DFT results

formula; symmetry; system; functional; remark; local spin population from Voronoi analysis [electrons]
monoclinic HfO₂; P2₁/c, monoclinic; complex formed by a substitutional Si impurity at the Hf site and a substitutional Lu impurity at the Hf site (Si_Hf–Lu_Hf), charge 0, spin 1/2, about C1 symmetry, nucleus: Hf with 7 O at 2.05 to 2.23 Å, 2.16 Å from the atom with the most spin; r2SCAN on HSE06 geometries; a lower, rearranged state exists; -0.004
ordered Hf₀.₅Zr₀.₅O₂; Pc, monoclinic; complex formed by a substitutional Si impurity at the Hf site and a substitutional Al impurity at the Hf site (Si_Hf–Al_Hf), polar orthorhombic phase, Hf and Zr in alternate (001) planes, charge 0, spin 1/2, about C1 symmetry, nucleus: Hf with 7 O at 2.05 to 2.37 Å, 3.6 Å from the atom with the most spin; PBEsol on HSE06 geometries; a lower, rearranged state exists; 0.003
Ge-I; -; complex formed by a substitutional Si atom and a substitutional N atom (Si_Ge–N_Ge), at the measured lattice, charge 0, spin 1/2, about Cs symmetry, nucleus: Ge with 4 Ge at 2.45 Å, 4.0 Å from the atom with the most spin; DD-PBE0 on HSE06 geometries; -; 0.037
zinc-blende Si₀.₅Ge₀.₅; -; substitutional S impurity at the Si site (S_Si), an ordered alloy, charge +1, spin 1/2, about Td symmetry, nucleus: Ge with 4 Si at 2.40 Å, 7.75 Å from the atom with the most spin, mean of 12 alike; PBEsol on HSE06 geometries; -; 0.004
antiferrodistortive SrTiO₃; -; substitutional Tc impurity at the Ti site (Tc_Ti), charge -1, spin 1, about C2h symmetry, nucleus: Ti with 6 O at 1.92 to 1.99 Å, 3.9 Å from the atom with the most spin, mean of 2 alike; r2SCAN on HSE06 geometries; some of the distortion may be the host's own; 0.033
cubic InP; F4̄3m, cubic; complex formed by the In vacancy and a substitutional O impurity at the P site (V_In–O_P), charge -1, spin 1/2, about Cs symmetry, nucleus: In with 4 P at 2.55 to 2.57 Å, 2.55 Å from the atom with the most spin; DD-PBE0 on HSE06 geometries; -; 0.003
4H-SiC; P63mc; F on C's site next to vanadium (V, which isn't a vacancy) on Si's site, 4H polytype, charge +2, spin 1, on the hexagonal site of C and the quasi-cubic site of Si, about C1 symmetry, nucleus: C with 3 Si at 1.85 to 1.86 Å and 1 V at 1.99 Å, 1.99 Å from the atom with the most spin; r2SCAN on HSE06 geometries; -; -0.015
A-type La₂O₃; -; complex formed by the O vacancy and a substitutional Hf impurity at the La site (V_O–Hf_La), charge -3, spin 1, on the O site with 4 La at a mean 2.39 Å, about Cs symmetry, nucleus: La with 7 O at 2.36 to 2.79 Å, 3.69 Å from the atom with the most spin; r2SCAN on HSE06 geometries; the ground state is unsure; 0.144
α-Al₂O₃; -; substitutional Cr impurity at the Al site (Cr_Al), charge +1, spin 1, about C1 symmetry, nucleus: Al with 6 O at 1.83 to 2.01 Å, 2.83 Å from the atom with the most spin, mean of 2 alike; r2SCAN on HSE06 geometries; -; 0.002
α-quartz SiO₂; P3₂21, trigonal; complex formed by Cu at an interstitial site and a substitutional Ga impurity at the Si site (Cuᵢ–Ga_Si), charge +1, spin 1/2, about C1 symmetry, nucleus: Ga with 4 O at 1.74 to 1.91 Å, part of the defect, 2.8 Å from the atom with the most spin; r2SCAN on HSE06 geometries; -; -0.001
cubic GaAs; -; complex formed by a substitutional Te impurity at the As site and a Ga-on-As antisite defect (Te_As–Ga_As), charge 0, spin 1/2, about Cs symmetry, nucleus: Te with 4 Ga at 2.67 to 2.77 Å, part of the defect, 3.94 Å from the atom with the most spin; PBEsol on HSE06 geometries; -; 0.044
HfSiO4; I41/amd; B on Si's site next to P on Si's site, charge +1, spin 1/2, about Cs symmetry, nucleus: P with 4 O at 1.54 Å, part of the defect, 5.03 Å from the atom with the most spin; PBEsol on HSE06 geometries; -; 0.000